Relaxed structures from a DFT study of interstitial Na at the perfect screw dislocation in CdTe (F-43m)

They can include metastable forms and reference structures, such as a clean host or a free molecule. Learned potentials proposed many of the starting structures, and made any amorphous part.

The defect in the dipole's cell (Cd288NaTe288, charge +1), relaxed in r2SCAN:
577
Lattice="24.4714 -22.6404 2.3182 23.7863 22.6404 -2.3204 0 0 18.5481" pbc="T T T"
Cd 16.964 11.692 -0.868
Cd 33.034 11.858 -0.883
Cd 30.349 8.074 -0.771
Te 16.976 14.519 -0.849
Cd 22.308 7.978 -0.655
Te 22.315 10.813 -0.659
Te 30.357 10.908 -0.708
Te 27.68 7.109 -0.649
Cd 24.983 11.786 -0.617
Te 24.973 14.618 -0.464
Cd 19.622 15.522 -0.533
Cd 27.64 15.589 -0.511
Te 19.514 18.333 -0.166
Te 27.582 18.419 -0.223
Cd 22.173 19.308 -0.131
Te 2.273 -0.476 0.254
Cd 4.929 0.5 0.295
Cd 45.137 0.405 0.363
Te 36.1 -4.138 0.47
Cd 14.46 -3.303 0.485
Te 42.472 -0.573 0.511
Te 10.304 -0.437 0.514
Te 4.899 3.33 0.557
Cd 39.769 4.185 0.818
Cd 7.564 4.277 0.751
Te 7.568 7.118 0.802
Cd 36.08 -6.969 0.858
Cd 37.127 0.404 0.956
Te 39.735 7.026 0.997
Te 37.083 3.24 1.063
Cd 10.258 8 1.062
Cd 12.954 11.779 1.1
Te 12.952 3.249 1.286
Te 15.616 7.024 1.327
Cd 34.385 8.042 1.263
Cd 11.921 -6.958 1.417
Cd 12.926 0.411 1.401
Te 34.373 10.88 1.406
Cd 15.636 4.182 1.522
Te 31.7 7.132 1.533
Cd 18.296 7.958 1.54
Te 18.294 10.793 1.482
Te 9.251 -7.944 1.623
Cd 31.703 4.303 1.592
Cd 29.002 11.832 1.623
Te 11.941 -4.123 1.733
Te 20.997 3.251 1.726
Te 23.66 7.058 1.673
Cd 26.327 8.031 1.672
Te 26.333 10.864 1.698
Cd 20.968 11.748 1.654
Cd 38.649 -3.363 1.833
Te 18.357 -0.563 1.85
Te 34.42 -0.347 1.785
Te 29.033 3.353 1.775
Cd 23.66 4.227 1.798
Te 20.954 14.578 1.787
Te 28.998 14.666 1.791
Cd 23.618 15.55 1.863
Cd 6.456 -3.238 1.986
Cd 21.014 0.422 1.976
Cd 29.035 0.539 2.031
Te 26.399 -0.466 2.075
Cd 26.215 19.353 2.118
Te 23.556 18.375 2.155
Cd 34.399 -3.099 2.376
Te 23.87 -4.272 2.48
Cd 18.526 -3.346 2.518
Cd 26.506 -3.265 2.51
Te 31.795 -4.273 2.586
Te 6.285 -0.447 2.594
Cd 0.9 0.45 2.592
Te 46.495 -0.522 2.659
Cd 23.993 -18.438 2.848
Te 29.241 -8.036 2.839
Cd 31.907 -7.233 2.835
Cd 23.936 -7.099 2.773
Te 15.876 -4.297 2.81
Cd 8.93 0.531 2.835
Te 21.325 -19.399 2.925
Te 26.64 -11.809 2.945
Te 21.279 -8.067 2.855
Cd 41.072 0.339 2.892
Cd 43.753 4.162 2.945
Te 23.983 -15.6 2.973
Cd 26.651 -14.652 2.973
Cd 21.29 -10.903 2.986
Cd 29.308 -10.885 2.996
Cd 18.628 -14.686 3.106
Cd 15.922 -7.117 3.112
Te 41.082 3.195 3.111
Te 8.925 3.358 3.08
Te 18.622 -11.847 3.159
Te 34.73 -11.782 3.209
Te 37.427 -8.028 3.183
Te 38.426 -0.703 3.177
Cd 38.402 8.008 3.339
Cd 35.745 4.229 3.412
Te 11.6 7.062 3.411
Cd 13.259 -10.81 3.519
Te 14.279 10.836 3.455
Cd 11.6 4.214 3.569
Te 35.724 7.068 3.554
Cd 14.283 7.992 3.622
Te 13.257 -7.97 3.69
Cd 33.036 11.851 3.745
Cd 40.139 -7.168 3.768
Te 14.313 -0.654 3.844
Cd 16.965 11.753 3.793
Te 16.966 3.209 3.868
Te 33.062 3.363 3.899
Te 19.639 7.013 3.871
Cd 30.353 8.07 3.862
Te 30.358 10.904 3.926
Te 16.94 14.58 3.851
Cd 7.885 -7.022 3.966
Cd 19.635 4.176 4.025
Te 27.682 7.108 3.989
Cd 22.307 7.984 3.984
Te 22.312 10.819 3.977
Cd 24.98 11.79 4.021
Te 39.919 -4.419 4.12
Cd 16.957 0.362 4.121
Te 25.02 3.301 4.129
Cd 27.681 4.28 4.096
Cd 19.609 15.531 4.107
Cd 27.637 15.593 4.125
Cd 10.466 -3.177 4.18
Cd 33.09 0.549 4.151
Te 24.971 14.623 4.172
Te 7.823 -4.184 4.268
Te 22.389 -0.513 4.324
Te 30.424 -0.405 4.36
Cd 25.038 0.479 4.377
Te 19.531 18.348 4.427
Te 27.581 18.422 4.41
Cd 42.53 -3.395 4.473
Cd 22.188 19.316 4.484
Cd 22.525 -3.319 4.786
Cd 33.265 -5.138 4.943
Te 19.876 -4.301 4.853
Te 27.86 -4.246 4.851
Cd 30.441 -3.16 4.908
Te 2.278 -0.475 4.881
Cd 4.934 0.503 4.928
Te 35.887 -4.221 4.957
Cd 45.091 0.386 5.006
Te 25.282 -8.038 5.107
Cd 14.459 -3.305 5.122
Te 10.304 -0.436 5.149
Te 25.348 -19.357 5.156
Cd 28.013 -18.397 5.197
Cd 19.934 -7.125 5.171
Cd 27.934 -7.075 5.164
Te 42.428 -0.594 5.18
Te 4.904 3.333 5.193
Te 28.007 -15.556 5.298
Cd 22.634 -14.677 5.3
Te 22.636 -11.835 5.303
Cd 25.301 -10.878 5.263
Te 33.358 -8.025 5.305
Te 19.965 -15.635 5.411
Cd 30.677 -14.622 5.427
Te 30.654 -11.766 5.356
Te 17.272 -8.066 5.422
Cd 7.568 4.284 5.387
Te 7.577 7.126 5.438
Cd 33.364 -11.05 5.537
Cd 17.277 -10.9 5.487
Cd 36.181 -7.09 5.493
Cd 39.773 4.196 5.459
Te 39.737 7.039 5.634
Cd 37.145 0.439 5.683
Te 37.083 3.271 5.703
Cd 10.266 8.014 5.711
Cd 12.969 11.84 5.741
Te 14.597 -11.793 5.808
Te 12.952 3.252 5.92
Cd 34.385 8.045 5.894
Cd 12.925 0.414 6.035
Te 15.617 7.028 5.965
Te 34.373 10.883 6.039
Cd 11.921 -6.96 6.051
Te 18.301 10.793 6.117
Cd 15.634 4.185 6.159
Cd 31.708 4.301 6.229
Te 31.703 7.129 6.167
Cd 18.298 7.959 6.174
Te 9.251 -7.95 6.256
Te 23.661 7.06 6.308
Cd 26.328 8.034 6.309
Te 26.333 10.867 6.333
Cd 20.97 11.757 6.294
Cd 29.004 11.832 6.257
Te 11.94 -4.125 6.368
Te 20.997 3.252 6.362
Te 29.041 3.339 6.413
Cd 23.66 4.228 6.436
Te 20.958 14.587 6.422
Te 28.997 14.667 6.425
Na 38.499 -3.165 6.504
Te 18.358 -0.562 6.487
Te 34.468 -0.456 6.451
Cd 23.621 15.558 6.501
Cd 6.455 -3.236 6.622
Cd 21.014 0.423 6.614
Te 26.409 -0.467 6.714
Cd 29.054 0.522 6.677
Te 23.557 18.385 6.784
Cd 26.218 19.358 6.751
Te 23.881 -4.269 7.122
Cd 18.526 -3.345 7.157
Cd 26.521 -3.268 7.154
Te 6.286 -0.444 7.229
Cd 0.916 0.461 7.218
Te 31.939 -4.162 7.307
Te 46.515 -0.514 7.278
Cd 23.939 -7.095 7.42
Te 15.876 -4.296 7.447
Cd 34.73 -3.141 7.424
Cd 23.988 -18.439 7.485
Te 21.282 -8.061 7.493
Te 29.317 -7.997 7.483
Cd 8.931 0.533 7.471
Te 21.323 -19.41 7.562
Te 23.991 -15.597 7.61
Cd 26.657 -14.637 7.616
Te 26.661 -11.792 7.586
Cd 21.293 -10.897 7.624
Cd 41.07 0.407 7.573
Cd 18.629 -14.677 7.742
Cd 29.325 -10.843 7.684
Cd 15.923 -7.116 7.749
Cd 31.977 -7.088 7.681
Te 8.927 3.359 7.715
Te 18.624 -11.839 7.795
Te 41.11 3.258 7.757
Te 34.749 -11.766 7.892
Te 37.446 -7.953 7.892
Te 38.423 -0.497 7.976
Cd 38.403 8.016 7.976
Cd 35.744 4.244 8.056
Te 11.605 7.061 8.051
Te 14.273 10.848 8.093
Cd 13.26 -10.808 8.154
Cd 11.602 4.214 8.205
Te 35.722 7.085 8.191
Te 13.257 -7.968 8.325
Cd 14.282 8.004 8.257
Cd 16.963 11.74 8.424
Cd 33.038 11.852 8.38
Cd 40.135 -7.007 8.491
Te 14.312 -0.654 8.479
Te 16.965 3.211 8.504
Te 33.07 3.346 8.525
Te 19.639 7.014 8.506
Cd 30.355 8.071 8.495
Te 16.963 14.568 8.484
Cd 7.886 -7.024 8.6
Te 27.684 7.106 8.622
Cd 22.307 7.984 8.62
Te 22.315 10.819 8.613
Te 30.359 10.905 8.56
Cd 19.634 4.177 8.661
Cd 27.682 4.277 8.725
Cd 24.982 11.793 8.657
Te 40.11 -4.226 8.834
Cd 10.464 -3.178 8.816
Cd 16.955 0.363 8.757
Cd 33.121 0.526 8.777
Te 25.02 3.299 8.763
Te 24.973 14.626 8.807
Cd 19.626 15.518 8.755
Cd 27.64 15.596 8.761
Te 7.822 -4.185 8.903
Te 22.392 -0.512 8.959
Te 30.451 -0.444 8.992
Cd 25.044 0.475 9.016
Te 27.58 18.425 9.046
Te 19.611 18.335 9.124
Cd 22.254 19.329 9.145
Cd 42.738 -3.364 9.153
Cd 22.53 -3.317 9.423
Te 19.88 -4.298 9.49
Te 27.91 -4.239 9.477
Te 2.282 -0.469 9.515
Cd 45.171 0.434 9.635
Cd 4.937 0.507 9.564
Te 25.305 -8.023 9.743
Cd 30.501 -3.172 9.727
Te 25.358 -19.346 9.79
Cd 28.022 -18.382 9.832
Cd 19.936 -7.121 9.809
Cd 27.967 -7.073 9.8
Te 36.136 -4.099 9.785
Cd 14.456 -3.305 9.757
Te 42.526 -0.557 9.791
Te 10.303 -0.436 9.785
Te 4.906 3.337 9.828
Cd 19.995 -18.443 9.898
Te 28.023 -15.541 9.934
Cd 22.651 -14.658 9.935
Te 22.649 -11.818 9.939
Cd 25.313 -10.862 9.901
Te 19.982 -15.605 10.047
Te 30.704 -11.749 9.996
Te 33.409 -7.96 9.965
Cd 7.57 4.285 10.023
Cd 30.694 -14.597 10.064
Cd 17.279 -10.895 10.124
Te 17.274 -8.061 10.059
Cd 36.078 -6.93 10.14
Cd 39.783 4.233 10.099
Te 7.577 7.124 10.074
Cd 33.378 -10.813 10.179
Cd 37.114 0.577 10.286
Te 39.748 7.07 10.276
Cd 10.261 8.025 10.342
Te 14.599 -11.784 10.445
Te 37.075 3.384 10.389
Cd 12.937 11.842 10.376
Cd 34.384 8.05 10.533
Te 12.953 3.249 10.556
Te 15.617 7.028 10.598
Cd 11.92 -6.959 10.687
Cd 12.925 0.412 10.671
Te 34.372 10.888 10.677
Cd 15.634 4.186 10.795
Cd 31.711 4.298 10.847
Te 31.703 7.128 10.799
Cd 18.298 7.955 10.811
Te 18.302 10.79 10.751
Te 9.251 -7.949 10.891
Te 23.663 7.059 10.942
Cd 26.329 8.034 10.939
Cd 20.974 11.743 10.934
Cd 29.006 11.834 10.891
Te 11.937 -4.124 11.004
Te 20.997 3.251 10.995
Te 29.043 3.336 11.038
Te 26.336 10.867 10.967
Cd 38.754 -3.238 11.099
Te 18.356 -0.562 11.121
Te 34.479 -0.378 11.116
Cd 23.66 4.228 11.068
Te 20.969 14.574 11.068
Te 28.999 14.669 11.061
Cd 23.629 15.552 11.142
Cd 21.013 0.422 11.246
Cd 6.456 -3.236 11.258
Te 26.42 -0.475 11.343
Cd 29.071 0.518 11.292
Te 23.581 18.377 11.45
Cd 26.237 19.357 11.4
Te 23.896 -4.263 11.753
Cd 18.521 -3.345 11.789
Cd 26.548 -3.284 11.78
Te 32.01 -4.19 11.915
Te 46.542 -0.503 11.922
Te 6.286 -0.444 11.866
Cd 0.941 0.471 11.861
Cd 34.663 -3.121 11.973
Cd 24.016 -18.414 12.123
Te 21.29 -8.053 12.129
Te 29.348 -7.983 12.12
Cd 23.949 -7.09 12.051
Te 15.872 -4.295 12.083
Cd 41.116 0.371 12.136
Cd 8.931 0.531 12.108
Te 21.351 -19.372 12.198
Te 24.006 -15.576 12.247
Te 26.677 -11.778 12.221
Cd 32.019 -7.039 12.249
Cd 26.673 -14.62 12.251
Cd 21.302 -10.888 12.261
Cd 29.344 -10.826 12.301
Cd 18.643 -14.66 12.38
Te 18.632 -11.824 12.433
Cd 15.921 -7.115 12.385
Te 38.459 -0.633 12.437
Te 41.102 3.222 12.381
Te 8.927 3.357 12.352
Te 34.734 -11.766 12.503
Te 37.406 -7.954 12.498
Cd 38.406 8.027 12.619
Cd 35.713 4.295 12.735
Te 11.604 7.057 12.68
Te 14.269 10.846 12.719
Cd 13.26 -10.805 12.792
Cd 11.602 4.212 12.841
Te 35.717 7.123 12.849
Cd 14.28 8.003 12.89
Te 13.255 -7.966 12.963
Cd 33.038 11.853 13.019
Cd 40.088 -7.103 13.094
Te 14.311 -0.655 13.117
Te 16.966 3.207 13.139
Te 19.644 7.005 13.138
Cd 30.354 8.074 13.125
Cd 16.956 11.736 13.053
Te 16.953 14.567 13.103
Cd 7.888 -7.023 13.236
Te 33.047 3.381 13.173
Te 30.359 10.907 13.195
Cd 19.637 4.169 13.297
Cd 27.68 4.28 13.345
Te 27.683 7.109 13.254
Cd 22.311 7.977 13.257
Te 22.32 10.812 13.253
Cd 24.987 11.786 13.295
Cd 16.955 0.36 13.393
Cd 33.057 0.562 13.398
Te 25.02 3.298 13.394
Te 24.979 14.619 13.448
Cd 19.62 15.516 13.384
Cd 27.645 15.592 13.401
Te 40.048 -4.29 13.451
Te 7.82 -4.184 13.541
Cd 10.463 -3.179 13.454
Te 22.389 -0.509 13.592
Te 30.418 -0.444 13.629
Cd 25.045 0.472 13.633
Te 19.562 18.336 13.736
Te 27.585 18.42 13.697
Cd 42.701 -3.343 13.751
Cd 22.217 19.318 13.779
Cd 22.522 -3.316 14.042
Te 19.874 -4.297 14.122
Te 27.933 -4.221 14.114
Cd 30.597 -3.238 14.175
Te 2.288 -0.471 14.161
Cd 4.942 0.505 14.205
Cd 45.166 0.421 14.268
Te 25.368 -19.338 14.43
Te 25.308 -8.024 14.376
Cd 19.935 -7.12 14.441
Cd 27.965 -7.051 14.407
Te 36.092 -4.114 14.415
Cd 14.457 -3.305 14.395
Te 42.504 -0.558 14.413
Te 10.301 -0.438 14.424
Cd 19.986 -18.458 14.533
Cd 28.032 -18.376 14.47
Cd 25.316 -10.863 14.531
Te 4.906 3.334 14.467
Te 28.028 -15.537 14.571
Cd 22.648 -14.662 14.571
Te 22.65 -11.821 14.575
Te 30.711 -11.746 14.625
Te 33.399 -7.957 14.582
Te 19.979 -15.616 14.684
Cd 30.698 -14.589 14.698
Te 17.273 -8.058 14.696
Cd 39.772 4.197 14.723
Cd 7.57 4.28 14.66
Te 7.575 7.119 14.709
Cd 17.281 -10.891 14.762
Cd 33.39 -10.806 14.794
Cd 36.073 -6.948 14.771
Cd 37.086 0.438 14.86
Te 39.738 7.036 14.909
Te 37.083 3.269 14.979
Cd 10.261 8.01 14.973
Cd 12.936 11.819 15.011
Te 14.599 -11.776 15.086
Te 12.951 3.247 15.194
Te 15.617 7.019 15.229
Cd 34.378 8.066 15.194
Cd 11.921 -6.959 15.325
Cd 12.923 0.41 15.31
Te 34.371 10.901 15.323
Cd 15.634 4.178 15.43
Te 31.694 7.152 15.442
Cd 18.3 7.941 15.442
Te 18.307 10.775 15.371
Te 9.251 -7.947 15.529
Cd 31.687 4.326 15.488
Cd 29.007 11.829 15.531
Te 11.939 -4.123 15.641
Te 20.998 3.252 15.637
Te 23.664 7.055 15.582
Cd 26.331 8.028 15.578
Te 26.337 10.862 15.608
Cd 20.973 11.745 15.567
Cd 38.613 -3.291 15.731
Te 34.441 -0.423 15.711
Te 29.025 3.359 15.674
Cd 23.664 4.223 15.704
Te 20.966 14.576 15.696
Te 29.001 14.663 15.701
Te 18.358 -0.561 15.759
Cd 23.628 15.551 15.775
Cd 6.458 -3.238 15.901
Cd 21.015 0.422 15.883
Cd 29.04 0.542 15.9
Te 26.401 -0.469 15.978
Cd 26.211 19.352 16.038
Te 23.551 18.375 16.086
Te 23.867 -4.272 16.379
Cd 18.525 -3.345 16.428
Cd 26.507 -3.282 16.37
Te 31.98 -4.209 16.53
Te 6.284 -0.447 16.508
Cd 0.924 0.459 16.5
Cd 34.63 -3.162 16.599
Te 46.521 -0.514 16.563
Te 29.332 -7.994 16.739
Cd 23.936 -7.099 16.673
Te 15.875 -4.294 16.721
Cd 8.929 0.529 16.748
Te 21.341 -19.385 16.834
Cd 24.008 -18.422 16.758
Te 21.279 -8.064 16.763
Cd 41.107 0.36 16.775
Te 23.999 -15.584 16.884
Cd 26.667 -14.628 16.885
Te 26.668 -11.786 16.856
Cd 21.293 -10.899 16.893
Cd 29.336 -10.839 16.919
Cd 32 -7.056 16.855
Cd 18.631 -14.678 17.014
Cd 15.924 -7.114 17.025
Te 41.091 3.209 17.016
Te 8.924 3.355 16.992
Te 18.624 -11.841 17.068
Te 34.734 -11.783 17.127
Te 37.4 -7.978 17.131
Te 38.451 -0.658 17.05
Cd 35.743 4.233 17.33
Te 11.6 7.051 17.318
Cd 38.403 8.009 17.252
Te 14.271 10.817 17.35
Cd 13.261 -10.802 17.434
Cd 11.6 4.205 17.48
Te 35.725 7.072 17.472
Cd 14.282 7.977 17.525
Te 13.257 -7.963 17.602
Cd 40.079 -7.125 17.725
Te 14.312 -0.653 17.755
Te 16.966 3.209 17.778
Te 33.05 3.397 17.795
Te 19.637 7.013 17.783
Cd 7.888 -7.025 17.875
Cd 19.635 4.176 17.936
Te 40.017 -4.31 18.027
Cd 16.957 0.362 18.031
Cd 33.077 0.587 17.988
Te 25.017 3.299 18.038
Cd 27.677 4.28 17.997
Cd 10.468 -3.178 18.092
Te 7.825 -4.186 18.18
Te 22.387 -0.513 18.233
Te 30.404 -0.361 18.257
Cd 25.038 0.474 18.273
Cd 42.672 -3.356 18.384
Cd 30.369 -3.145 18.535
Te 27.825 -4.252 18.746
Cd 22.525 -3.32 18.685
Te 19.876 -4.302 18.762
Te 25.279 -8.038 19.009
Cd 27.939 -7.092 19.014
Te 25.357 -19.349 19.067
Cd 28.022 -18.387 19.106
Cd 19.934 -7.125 19.08
Cd 19.977 -18.47 19.17
Te 28.018 -15.548 19.207
Cd 22.637 -14.674 19.207
Te 22.636 -11.833 19.212
Cd 25.3 -10.878 19.163
Te 33.41 -7.993 19.178
Te 19.968 -15.629 19.32
Cd 30.69 -14.608 19.332
Te 30.696 -11.76 19.253
Te 17.272 -8.066 19.334
Cd 17.279 -10.901 19.399
Cd 33.377 -10.847 19.409
Te 14.598 -11.792 19.721
